With r²SCAN on HSE06 geometries, we obtain for Pt on a lattice site complexed with Sb on a lattice site in diamond cubic Si [Fd-3m] (charge 0, spin 1/2, about Cs symmetry, nucleus: Pt with 3 Si at 2.30 to 2.33 Å and 1 Sb at 2.55 Å, part of the defect and with the most spin) (remark: transition-metal guests' couplings missed their lab check; the orbital term is left out, and may be large; in a test radical the isotropic part was over 25% off the all-electron value) an anisotropic ¹⁹⁵Pt hyperfine coupling constant b (A∥ = a + 2b) of 280 MHz.